DFT results

Calculations on SiH3F in P21/c with HSE06+D3 yield a minimum first-shell coordination distance d_min of H of 1.472 angstrom and a longest H bond length in the first coordination shell of 1.476 angstrom.
Calculations on C7H8N4S in P2_1, No. 4 with HSE06+D3 yield a minimum first-shell coordination distance d_min of H of 1.024 angstrom and a longest H bond length in the first coordination shell of 1.092 angstrom.